Simulation summary

When Sb_Co in CoSi(100) (Co/Si-terminated, site depth 0.1 Å) (Sb relaxes off the site) is calculated with BEEF-vdW on rescaled rev-vdW-DF2 geometries (remark: the same calculation in rev-vdW-DF2 missed its lab check on pure metals; the clean slab may be magnetic; metastable, as the impurity lies lower away from the site), the E_sub (Sb from SbH3(g) − 3/2 H2(g), Co to FM bulk Co) is -0.93 eV.